formula & system & theory & remark & result \\
\hline
near-interface N_O in an a-HfO₂/a-InGaZn₄O₇ stack & 0.8 Å into the amorphous InGaZn4O7 from interface 2, at a site bonded to 1 Hf + 1 In + 2 Zn & HSE06 & one site in one model; one charge is only metastable; the glass itself may hold the carrier; includes a wider rearrangement of the stack; not converged with the cell's size; this method missed its lab check & thermodynamic charge-state transition energy (+4/+3) measured from the valence band top of amorphous InGaZn₄O₇ 2.48 eV; E_CBM(a-InGaZn₄O₇) − ε(+4/+3) 0.00 eV; thermodynamic charge-state transition energy (+4/+3) measured from the valence band top of amorphous HfO₂ 2.50 eV; E_CBM(a-HfO₂) − ε(+4/+3) 3.06 eV \\
V_O with 2 N substituting for 2 adjacent O, near the amorphous Al₂O₃/amorphous InGaZn₄O₇ interface & 0.2 Å into the amorphous Al2O3 from interface 1 & HSE06 & one site in one model; includes a wider rearrangement of the stack; its depth differs with its charge; this method missed its lab check & thermodynamic charge-state transition energy (+3/+2) measured from the valence band top of amorphous InGaZn₄O₇ 1.61 eV; thermodynamic charge-state transition energy (+2/0) measured from the valence band top of amorphous InGaZn₄O₇ 1.95 eV \\